Calculated properties

At the r²SCAN+rVV10 level, neutral Ga_Mn in orthorhombic Mg2MnGaN4 [Pmn21, no. 31] (32-atom cell, from the pure elements) shows a formation energy of 1.4 eV. According to LDA, a neutral Ta vacancy in Ta2WVS8 [Imm2] (24-atom cell, from the pure elements) (remark: doubtful: it includes the strain energy of another functional's geometry) has a formation energy of 5.8 eV.